First-principles data

When Mg3Nb2O8 in C2/m is calculated with hybrid DFT (HSE06), the theoretical E_gap is 5.92 eV.
When Ni12AlSi3 in P4/mmm (+1.5% uniaxial strain along [001]) is calculated with DFT (r2SCAN), the cell parameter a is 3.461 Å, the lattice parameter c is 14.13 Å, the ρ_calc is 8.002 g/cm3, the mean nearest-neighbor separation is 2.440 Å, the shortest Al–X distance (X in the first shell) is 2.447 Å and the distance from aluminum to the furthest atom in its first coordination sphere is 2.520 Å.